Simulation summary

Crystal  Symmetry  System  Functional  Remark  Result
TiRu2NiAl2  Cmmm  -  r2SCAN meta-GGA  -  D(E) averaged from about 0.2 eV below to about 0.2 eV above EF 0.211 states/eV per atom
monoclinic Zr2SnSe3Te3  Cm  -  DFT-LDA  -  D(E) averaged from about 0.2 eV below to about 0.2 eV above EF 0.302 states/eV per atom
tetragonal Hf4CO3  P4/mmm  -  LAK  -  D(E) averaged from about 0.2 eV below to about 0.2 eV above EF 0.403 states/eV per atom
rhombohedral Y3N2  R-3m  -  LAK  -  D(E) averaged from about 0.2 eV below to about 0.2 eV above EF 0.557 states/eV per atom
SnSiP2  I-42d  -  r2SCAN+SOC  -  D(E) averaged from about 0.2 eV below to about 0.2 eV above EF 0.123 states/eV per atom
orthorhombic Si4C3Ge  Pmm2  (001)-plane biaxial strain: +1%  DFT (PBEsol)  -  D(E) averaged from about 0.2 eV below to about 0.2 eV above EF 0.099 states/eV per atom; mean in-plane normal stress in the tension-positive convention 2.962 GPa
tetragonal CuTiHf  P4/mmm  -  r2SCAN+rVV10  doubtful: the average over energy may be far from the value at the Fermi level itself, and can even change the other way  D(E) averaged from about 0.2 eV below to about 0.2 eV above EF 0.498 states/eV per atom
hexagonal InNiY  P-62m  -  OFR2  -  D(E) averaged from about 0.2 eV below to about 0.2 eV above EF 0.790 states/eV per atom
tetragonal Sc2MgCSb  P4/mmm  -  SCAN  -  D(E) averaged from about 0.2 eV below to about 0.2 eV above EF 0.369 states/eV per atom
trigonal Mo2NbSe2Te4  P3m1  -4.5% biaxial strain parallel to (0001), zero out-of-plane strain  HISS+SOC  -  D(E) averaged from about 0.2 eV below to about 0.2 eV above EF 0.365 states/eV per atom
MnFe2Pt  R-3m  -  optB88-vdW  not the ground state  D(E) averaged from about 0.2 eV below to about 0.2 eV above EF 0.849 states/eV per atom; average Fermi velocity 3.277 10⁵ m/s; degree of spin polarisation around EF -23.85 %; largest on-site spin moment 3.119 μB
hexagonal InWTiC  P63mc  -  r2SCAN meta-GGA  -  D(E) averaged from about 0.2 eV below to about 0.2 eV above EF 0.389 states/eV per atom
hexagonal Al3CuY3Ge2  P-62m  -  DFT (PBEsol)  -  D(E) averaged from about 0.2 eV below to about 0.2 eV above EF 0.446 states/eV per atom; G_VRH 59.02 GPa; Hill-averaged Young's modulus 145.3 GPa; second-order elastic constant C11 146.0 GPa; second-order elastic constant C12 58.23 GPa; second-order elastic constant C13 58.74 GPa
trigonal Al2InP2Sb  P3m1  at the lattice parameters of GaAl2P2Sb  DFT (PBEsol)  -  D(E) averaged from about 0.2 eV below to about 0.2 eV above EF 0.169 states/eV per atom
cubic Co3Si  Pm-3m  (111)-plane biaxial strain: +1.5%  HISS  -  D(E) averaged from about 0.2 eV below to about 0.2 eV above EF 0.148 states/eV per atom; degree of spin polarisation around EF 74.53 %; largest on-site spin moment 1.728 μB; total energy per atom referenced to zero strain 5.975 meV/atom; mean in-plane normal stress in the tension-positive convention 5.335 GPa
LaNi2Mg  R-3m  -  vdW-DF-C09  -  D(E) averaged from about 0.2 eV below to about 0.2 eV above EF 0.630 states/eV per atom; average Fermi velocity 3.576 10⁵ m/s
rhombohedral Cu3Ni2  R-3m  -  DFT-LDA  -  D(E) averaged from about 0.2 eV below to about 0.2 eV above EF 0.678 states/eV per atom; largest on-site spin moment 0.001 μB
hexagonal Nb3Ti2CN4  P-6m2  -  HSE06 hybrid DFT  -  D(E) averaged from about 0.2 eV below to about 0.2 eV above EF 0.245 states/eV per atom
tetragonal Mo3Ta5  P4/mmm  -  HSE06 hybrid DFT  -  D(E) averaged from about 0.2 eV below to about 0.2 eV above EF 0.842 states/eV per atom
cubic W5V3  Im-3m  -  vdW-DF2  -  D(E) averaged from about 0.2 eV below to about 0.2 eV above EF 0.607 states/eV per atom
tetragonal Ru4WSc3  P4/mmm  -  optB86b-vdW  -  D(E) averaged from about 0.2 eV below to about 0.2 eV above EF 0.463 states/eV per atom
hexagonal dihafnium sulfide (Hf2S)  P63/mmc  (0001)-plane biaxial strain: -0.75%  DFT (PBEsol)  doubtful  D(E) averaged from about 0.2 eV below to about 0.2 eV above EF 0.489 states/eV per atom
VNbCSn  P-6m2  -  r2SCAN meta-GGA  -  D(E) averaged from about 0.2 eV below to about 0.2 eV above EF 0.564 states/eV per atom
orthorhombic dicobalt nitride (Co2N)  Pnnm  strained +5.4% in shear between [001] and [100]  r2SCAN+rVV10  -  D(E) averaged from about 0.2 eV below to about 0.2 eV above EF 0.789 states/eV per atom; total energy per atom referenced to zero strain 9.610 meV/atom; shear stress τ 6.407 GPa
trigonal Sn2CdSe2Te  P3m1  -  HSE06 hybrid DFT  -  D(E) averaged from about 0.2 eV below to about 0.2 eV above EF 0.011 states/eV per atom
CeMg2Si2-type Pd2BaAs2  -  -  r2SCAN meta-GGA  -  D(E) averaged from about 0.2 eV below to about 0.2 eV above EF 0.323 states/eV per atom; orientationally averaged unscreened plasma frequency 4.237 eV; basal-plane Drude plasma energy ħω_p 4.680 eV; bare c-axis plasma frequency ωp,c 3.171 eV; directionally averaged resistivity–mean free path product 22.30 10⁻¹⁶ Ω m²; ab-plane ρ × λ 19.00 10⁻¹⁶ Ω m²
tetragonal ZnTi2Hf  P4/mmm  -  DFT-LDA  -  D(E) averaged from about 0.2 eV below to about 0.2 eV above EF 0.954 states/eV per atom
orthorhombic Pt3HfSc2  Immm  -  AM05  -  D(E) averaged from about 0.2 eV below to about 0.2 eV above EF 0.530 states/eV per atom
tetragonal Hf5BN4  I4/m  at 1.5 gigapascals  DFT (PBEsol)  -  D(E) averaged from about 0.2 eV below to about 0.2 eV above EF 0.252 states/eV per atom
rhombohedral SnSiGe2  R3m  (0001)-plane biaxial strain: +3%  DFT (PBEsol)  -  D(E) averaged from about 0.2 eV below to about 0.2 eV above EF 0.068 states/eV per atom; total energy per atom referenced to zero strain 18.16 meV/atom; mean in-plane normal stress in the tension-positive convention 3.822 GPa
costibite CoSbS  Pmn21  -  TM  -  D(E) averaged from about 0.2 eV below to about 0.2 eV above EF 0.124 states/eV per atom
hexagonal Sc2NS  P63/mmc  -  DFT-LDA  -  D(E) averaged from about 0.2 eV below to about 0.2 eV above EF 0.383 states/eV per atom